According to LDA, the (100) face of antiperovskite Cr3NAs (5.3 Å thick film) (remark: doubtful) has a density of states within about 0.2 eV of the Fermi level of 0.473 states/eV per atom, a spin polarisation near the Fermi level of 65.55 % and a largest spin moment on one atom of 2.882 μB.
At the HSE06 level, a slab cut parallel to the (0001) plane of ZrSc3 (thickness ≈ 8 Å) shows a density of states within about 0.2 eV of the Fermi level of 1.161 states/eV per atom.
At the LDA level, the (100) face of Cu2HfSi2 in I4/mmm (7.4 Å thick film) shows a density of states within about 0.2 eV of the Fermi level of 0.529 states/eV per atom.
At the r2SCAN level, the (11-20) face of ZrYHCl in R3m (5.3 Å thick film) shows a density of states within about 0.2 eV of the Fermi level of 0.931 states/eV per atom.
According to SG4, the (100) face of MoTi4C4 in I4/m (13.5 Å thick film) has a density of states within about 0.2 eV of the Fermi level of 0.515 states/eV per atom.
According to r2SCAN+SOC, the (100) face of InAg2MgBa in I-4m2 (6.8 Å thick film) (remark: doubtful) has a density of states within about 0.2 eV of the Fermi level of 0.434 states/eV per atom.
According to LDA, the (0001) face of Sc3S2 in R-3c (8.8 Å thick film) has a density of states within about 0.2 eV of the Fermi level of 1.221 states/eV per atom.
According to EV93, a slab cut parallel to the (110) plane of Pt4Ta3 (~7 Å thick, outermost Ta replaced by Nb) has a density of states within about 0.2 eV of the Fermi level of 0.640 states/eV per atom.
According to PBEsol, the (11-20) surface of VZrCN in R-3m (4.6 Å film) has a density of states within about 0.2 eV of the Fermi level of 0.488 states/eV per atom.
According to r2SCAN+SOC, CuRh3 in R-3m has a density of states within about 0.2 eV of the Fermi level of 1.103 states/eV per atom and a mean Fermi velocity of 4.348 10⁵ m/s.
At the r2SCAN+rVV10 level, the (311) face of WTa in Fd-3m (7.7 Å thick film) shows a density of states within about 0.2 eV of the Fermi level of 0.932 states/eV per atom.
At the PBEsol level, the (100) surface of V7Rh in I4/mmm (6.3 Å film) shows a density of states within about 0.2 eV of the Fermi level of 1.330 states/eV per atom.
According to r2SCAN, Y3PSb2 in I4/mmm has a density of states within about 0.2 eV of the Fermi level of 0.100 states/eV per atom.
At the PBEsol level, Ir2Ni5Ga in Fmmm shows a density of states within about 0.2 eV of the Fermi level of 1.387 states/eV per atom, a shear modulus (Hill average) of 96.86 GPa, a Young's modulus (Hill average) of 257.3 GPa, a Poisson's ratio (Hill average) of 0.328, a longitudinal speed of sound in a polycrystal of 5.350 km/s and a transverse speed of sound in a polycrystal of 2.707 km/s.
According to optB88-vdW, the (110) surface of HfAgCuIn in F-43m (9.2 Å film) (remark: doubtful) has a density of states within about 0.2 eV of the Fermi level of 0.560 states/eV per atom.
According to PBEsol, the (001) face of PtMg2Sr in Cmcm (8.1 Å thick film) has a density of states within about 0.2 eV of the Fermi level of 0.585 states/eV per atom.
According to HSE06, a (10-10) film of GdPdAl (about 12 Å thick, with Lu for the outermost Gd) has a density of states within about 0.2 eV of the Fermi level of 0.523 states/eV per atom, a spin polarisation near the Fermi level of 11.77 % and a largest spin moment on one atom of 7.149 μB.
At the PBEsol+SOC level, the (101) surface of Mn2FeAl3 in P4/mmm (5.4 Å film) shows a density of states within about 0.2 eV of the Fermi level of 0.728 states/eV per atom, a largest spin moment on one atom of 3.383 μB and a largest orbital moment on one atom, in size of 0.048 μB.
At the HSE06 level, a slab cut parallel to the (110) plane of ScLa4Mg3 (~11 Å thick, outermost La replaced by Y) shows a density of states within about 0.2 eV of the Fermi level of 1.013 states/eV per atom.
According to r2SCAN, the (110) face of ZnNaK2F6 in Fm-3m (8.8 Å thick film) has a density of states within about 0.2 eV of the Fermi level of 0.780 states/eV per atom.
At the PBEsol level, the (10-10) surface of CaNi2Ga in P63/mmc (3.5 Å film) (remark: doubtful) shows a density of states within about 0.2 eV of the Fermi level of 0.883 states/eV per atom.
At the PBEsol level, the (010) surface of ScZrGa4 in Imm2 (13.1 Å film) shows a density of states within about 0.2 eV of the Fermi level of 0.557 states/eV per atom.
At the r2SCAN+SOC level, the (111) face of RhCa8 in Fm-3m (19.1 Å thick film) (remark: doubtful) shows a density of states within about 0.2 eV of the Fermi level of 0.851 states/eV per atom.
According to r2SCAN, the (10-10) surface of In2AlAs3 in P-3m1 (16.9 Å film) has a density of states within about 0.2 eV of the Fermi level of 0.350 states/eV per atom.
According to HSE06, the (100) surface of PdAuAg in C2 (6.9 Å film) has a density of states within about 0.2 eV of the Fermi level of 0.281 states/eV per atom.
According to rVV10, a nanosheet of SnMnSe4 in C2/m (1 layer thick) has a density of states within about 0.2 eV of the Fermi level of 0.235 states/eV per atom, a spin polarisation near the Fermi level of -4.73 % and a largest spin moment on one atom of 2.924 μB.
At the PBEsol level, the (001) surface of SrCo4Ge6 in I-42m (4.3 Å film) shows a density of states within about 0.2 eV of the Fermi level of 1.057 states/eV per atom.
At the PBEsol level, the (10-10) surface of LaRh2NiGa4 in R-3m (6.0 Å film) shows a density of states within about 0.2 eV of the Fermi level of 0.729 states/eV per atom.
According to r2SCAN, the (11-20) surface of SrNbO3 in R-3c (5.7 Å film) has a density of states within about 0.2 eV of the Fermi level of 0.586 states/eV per atom.
According to PBEsol+SOC, Ni4Pt in I4/m has a density of states within about 0.2 eV of the Fermi level of 1.578 states/eV per atom, a largest spin moment on one atom of 0.626 μB and a largest orbital moment on one atom, in size of 0.106 μB.
At the PBEsol level, the (001) face of wolframite-type MoFeO4 (9.8 Å thick film) shows a density of states within about 0.2 eV of the Fermi level of 0.395 states/eV per atom, a spin polarisation near the Fermi level of -99.95 % and a largest spin moment on one atom of 3.445 μB.
At the vdW-DF-C09 level, the (100) surface of LaRuIrP2 in P4/nmm (8.4 Å film) shows a density of states within about 0.2 eV of the Fermi level of 0.570 states/eV per atom.